Calculated properties

As7 Bi1 O12 [P1] by r²SCAN+D3(BJ) => mean atomic volume 15.3 A^3/atom
CSe2 [R-3c] by r²SCAN0 => calculated E_g 3.68 eV
Cs2RbFeF6 [I4/m], spins ferromagnetic by LDA+U => net magnetization 0.50 μB/atom
HgCdZn2TeSe3 [Pm] by HSE06 => heat of formation -0.61 eV atom⁻¹
β-O [R-3m], +1% biaxial strain in the (0001) plane by HSE06+D3 => average electron effective mass 2.66 m₀
Co1 Mo1 Nb1 Ru1 [F-43m] by PBEsol => ⟨v_F⟩ 1.931 10⁵ m/s, degree of spin polarisation around E_F -30.79 %, maximum local spin moment 0.469 μ_B, E_MAE (easy axis > 0) 0.000 meV/atom, MAE density (easy axis if positive) 0.000 MJ/m³
Ga6 In1 Sb7 [R3m] by PET-OMat-S (machine-learned potential) => frequency of the lowest Γ-point optical mode (negative values denote imaginary frequencies) 24.19 cm^-1
F2 Nb1 O8 Ti2 V1 [Cm], using the Zr2NbVO8F2 cell parameters by r2SCAN (remark: doubtful) => average electron effective mass 2.14 m₀
Ca1 La5 S8 [I-4] by PBEsol => mean atomic volume 22.6 A^3/atom
Bi2 O8 Pd1 Pt1 [P2/m] by PBEsol => distance from oxygen to the closest atom in its first coordination shell 1.965 Å, longest O bond length in the first coordination shell 2.393 Å
As1 In2 P1 [P3m1] by HSE06 (remark: doubtful: it includes the strain energy of another functional's geometry) => heat of formation 0.00 eV atom⁻¹
Ga1 In2 Zr1 [I4/mmm] by PET-OMat-S (machine-learned potential) => mean atomic volume 20.9 A^3/atom
Na2AlFeO4 [P2/m] by MACE-MPA-0 (machine-learned potential) => Voigt–Reuss–Hill shear modulus 73.64 GPa, modulus of elasticity (Hill average) 182.9 GPa, maximum zone-centre vibrational frequency of the computational cell 533.9 cm^-1, Hill-averaged Poisson ratio 0.242, v_L (polycrystal) 7.525 km s⁻¹, aggregate shear-wave velocity V_S 4.391 km s⁻¹
Ge1 O8 Pb1 Zn4 [C2/m] by PBEsol (remark: doubtful) => direction-averaged hole mass m_h (harmonic mean) 1.640 m₀
hexagonal close-packed aluminium, [0001] axis strained by +1.6%, remaining dimensions unchanged by HSE12s => average DOS within approximately ±0.2 eV of the Fermi level 0.367 states/eV per atom, ⟨v_F⟩ 16.64 10⁵ m/s
Ni1 Si2 Ti2 [P4/mbm] by HSE06 => K_0 177 GPa
Ba1 Co3 O6 Sr2 [C2] by PBEsol => net magnetization 0.75 μB/atom
Ir2ZnGa [Fm-3m] by PET-MAD-S 1.6 (machine-learned potential) => v_L (polycrystal) 4.767 km s⁻¹, aggregate shear-wave velocity V_S 2.573 km s⁻¹, Debye temperature from elastic wave velocities 359.0 K
Sc4SeS4 [C2/m] by r2SCAN => average DOS within approximately ±0.2 eV of the Fermi level 0.450 states/eV per atom
C17H15NO4 [P1], 4.5 GPa by r²SCAN+D3(BJ) => calculated direct gap E_g,dir 2.389 eV
Ge1 In1 P1 [P3m1] by PET-OMat-S (machine-learned potential) => K_0 56 GPa
BaTaO3 [Pm-3m] by PBEsol => mean atomic volume 13.5 A^3/atom
Cl6 Cu1 In1 Ti1 [P312], under biaxial strain of -1.5% in the (0001) plane by PET-OMAD-S (machine-learned potential) => total energy per atom referenced to zero strain 1.364 meV/atom, direction-averaged in-plane stress σ_ip (positive for tension) -0.553 GPa
Cd1 Hg3 S2 Te2 [R3m] by MACE-MPA-0 (machine-learned potential) (remark: without LO-TO splitting) => highest optical phonon frequency at Γ 246 cm^-1